{"compound": "BaNCSCl", "space_group": "P2_1/m", "system": "+1.5% axial strain in the [010] direction", "method": "HSE06@PBE", "calculated smallest direct gap [eV]": 5.399}